Simulation summary

compound	space group	method	shear modulus [GPa]	Young's modulus [GPa]
layered lithium chromium oxide	R-3m, rhombohedral	r2SCAN+U	87	216
VBO4	I-4, tetragonal	r2SCAN+rVV10	26	55
Y12Ni6Zn	Im-3, cubic	DFT (r2SCAN)	24	63
DyCo3Si2	P6/mmm	DFT (r2SCAN)	121	298
Ba3Pt4In4	Immm, orthorhombic	DFT (r2SCAN)	23	63
TaPd	P4/nmm, tetragonal	DFT (r2SCAN)	78	209
thorium sesquiselenide (Th2Se3)	R-3m, rhombohedral	r2SCAN+rVV10	15	40
RbCu4Se3	P4/mmm, tetragonal	r2SCAN+rVV10	18	49
Sc3IrSi3	Pnma, orthorhombic	DFT (r2SCAN)	87	215
Hf2ReMn3	P6_3/mmc, hexagonal	DFT (r2SCAN)	86	215
Cr4GeS8	F-43m	DFT (r2SCAN)	40	99
Li5YS4	Immm, orthorhombic	r2SCAN+rVV10	28	69
Ca2LaAgF8	I4/mmm, tetragonal	DFT (r2SCAN)	32	85
Y3SbO7	Cmcm, orthorhombic	DFT (r2SCAN)	96	242
AuInTe2	R-3m	r2SCAN+rVV10	19	53
Y6Al2N	Fm-3m, cubic	DFT (r2SCAN)	45	109
MgS	F-43m	DFT (r2SCAN)	21	57
Ca2GdO3	P-3m1, trigonal	r2SCAN+rVV10	85	211
TaMn2 Laves phase	-	DFT (r2SCAN)	115	261
Ca3Hf2O7	Cmc2_1, orthorhombic	DFT (r2SCAN)	79	201
cubic disodium tungstate	-	r2SCAN+U	34	86
CaNi2Cu3	P6/mmm, hexagonal	DFT (r2SCAN)	57	147
NdThCo4	Pmmm, orthorhombic	DFT (r2SCAN)	32	87
NaV2O4	C2/c, monoclinic	r2SCAN+U	40	103
Ti2SiAs3	P-4m2	DFT (r2SCAN)	75	187
ScHfSbO6	P312, trigonal	DFT (r2SCAN)	88	225
ScPt2	Fd-3m	DFT (r2SCAN)	85	224
SrPdCu	Imma	DFT (r2SCAN)	28	75
silver tetrachloroaluminate (AgAlCl4)	I-4, tetragonal	DFT (r2SCAN)	3	8
Cu2BeSnSe4	I-4	DFT (r2SCAN)	31	81
Rb2SnAs2O6	R-3m, rhombohedral	r2SCAN+rVV10	36	91
potassium metaborate (KBO2)	R-3c, rhombohedral	DFT (r2SCAN)	15	41